Simulation summary

Compound; Symmetry; Method; Volume [Å³/atom]
Zr4AuIn; P2/m; HISS; 21.7